Calculated properties

| Crystal | Functional | London penetration depth without defects [nm] | Coherence length without defects [nm] | Spread of the superconducting gap over the Fermi surface [%] |
|---|---|---|---|---|
| SnMo6S8 Chevrel phase | PBEsol | 146 | 14 | 14 |